Computed values

r2SCAN+rVV10 predicts that the reaction O-H* + AlMe3 → O-AlMe2* + CH4 (AlMe3 = trimethylaluminium) on OH-terminated disordered RuO<sub>2</sub> layer on Ru(0001) at 3.8 OH/nm², modelling native ruthenium oxide (1.57 nm² periodic slab model) (remark: one patch of a glass that a learned potential made; the reference surface relaxed to a lower form) has a H–C separation at the saddle point for the bond that forms of 1.40 angstrom, an Al–O separation at the saddle point for the bond that forms of 1.81 angstrom, a d<sub>TS</sub>(O–H) of the bond cleaved in the reaction of 1.23 angstrom, a d<sub>TS</sub>(Al–C) of the bond cleaved in the reaction of 2.13 angstrom and a lower bound on the imaginary frequency of the transition state of 1110 cm⁻¹.
r2SCAN+rVV10 gives the reaction C4H10O3P* + H* → C4H10 + HO3P* at a full inhibitor layer of butylphosphonic acid (bound by BuPO3H2 + OH* → PC4H10O3* + H2O; 1.4 per nm²) on W native oxide, modeled as a-WO<sub>3</sub> with 4.1 OH/nm² (1.46 nm² periodic slab model) (remark: one patch of a glass that a learned potential made) a H–C separation at the saddle point for the bond that forms of 1.18 angstrom, a d<sub>TS</sub>(P–C) of the bond cleaved in the reaction of 1.94 angstrom, a d<sub>TS</sub>(O–H) of the bond cleaved in the reaction of 1.87 angstrom and a lower bound on the imaginary frequency of the transition state of 398 cm⁻¹.
r2SCAN+rVV10 gives the reaction O-H* + HfCp(NMe2)3 → O-Hf(NMe2)3* + CpH (with further changes of bonds; HfCp(NMe2)3 = (cyclopentadienyl)tris(dimethylamido)hafnium) on hydroxylated rutile SnO<sub>2</sub>(110) (4.7 terminal and 4.7 bridging OH per nm²) (1.29 nm² periodic slab model) (remark: sensitive to the slab's thickness) a H–C separation at the saddle point for the bond that forms of 1.21 angstrom, a Hf–O separation at the saddle point for the bond that forms of 2.28 angstrom, a d<sub>TS</sub>(O–H) of the bond cleaved in the reaction of 1.44 angstrom and a lower bound on the imaginary frequency of the transition state of 42 cm⁻¹.